Computed values

At the r2SCAN level, monoclinic FrLuF4 (C2/c) shows an average QTAIM atomic volume of Fr of 41.9 Å^3, an average QTAIM atomic volume of Lu of 12.5 Å^3 and an average QTAIM atomic volume of F of 18.3 Å^3. At the r2SCAN level, CuAu I shows a ρλ figure of merit along the worst transport axis of 8.80 ×10⁻¹⁶ Ω m². At the r²SCAN+U shifted to the HSE06 gap level, Na2CdFeCl6 (P1) shows a direct optical absorption onset E_onset at 1 μm⁻¹ of 4.53 eV, a computed absorption edge offset above Eg of 0.87 eV, a direct optical absorption onset E_onset at 10 μm⁻¹ of 5.00 eV, an optical absorption coefficient for vertical transitions at a wavelength of 589 nm of 0.00 per μm and a maximum theoretical PV efficiency for a 0.5-micrometer-thick absorber (direct absorption only) of 0.1 %. According to HSE06, C16H8F4N2S2 (P21/c) has a computed bandgap of 3.81 eV. According to r²SCAN+rVV10, monoclinic Cs2ThI4Br2 (C2/m) has an average Bader charge of Cs of 0.85 e, an average Bader charge of Th of 2.31 e, an average Bader charge of I of -0.66 e and an average Bader charge of Br of -0.69 e. According to HSE06, YAGG (Y3Ga3Al2O12) has a computed bandgap of 5.74 eV. At the r²SCAN+rVV10 level, orthorhombic SbPS4 (antimony thiophosphate) (C222_1) shows a minimum phosphorus–sulfur bond distance d_min of 2.01 Å and a minimum antimony–sulfur bond distance d_min of 2.54 Å. At the r2SCAN level, monoclinic Mg3Pd2In4 (C2/m) shows a minimum palladium–indium bond distance d_min of 2.73 Å and a minimum magnesium–palladium bond distance d_min of 2.86 Å. At the r2SCAN level, tetragonal Nb4MoFe (P4/mmm) shows a Nb 4d partial density of states at the Fermi level per eV per Nb atom of 0.62, a Mo 4d partial density of states at the Fermi level per eV per Mo atom of 0.41 and a Fe 3d partial density of states at the Fermi level per eV per Fe atom of 0.42. At the r2SCAN level, tetragonal Sc2PdPt3Si4 (P-4m2) shows a size of the Pd NMR quadrupolar coupling CQ of 39.5 MHz and a highest Pd NQR frequency of 11.9 MHz. According to r²SCAN+U, rhombohedral Mn2InTaO6 (R3) has a NV (300 K) of 1.7e+20 per cm³, an E(VB) − E(VB−1) in the spin channel of the valence-band maximum of 0.00 eV and an energy offset to the valence-band maximum of the other spin channel of 0.18 eV. According to r2SCAN, orthorhombic ZnBeSi2O6 (Ibam) has a volume of 12.2 Å3/atom.